Simulation summary

crystal & space group & functional & electron effective mass m* [m_e] \\
\hline
CuCaO$_2$ & #11 & r2SCAN meta-GGA & 2.30 \\
NbNa$_5$O$_5$ & #15 & r2SCAN meta-GGA & 0.58 \\
EuAgRb$_2$F$_6$ & #2 & r2SCAN meta-GGA & 9.70 \\
HgFr$_4$P$_2$ & #166 & r2SCAN+rVV10 & 0.26 \\